Calculated properties

CuMgTeSe3O10 (space group P-1)
functional: r2SCAN+U+rVV10
largest atom-resolved magnetic moment: 0.69 μB
magnetization: 0.00 T
E(lowest non-FM order) − E(FM): -2 meV per magnetic atom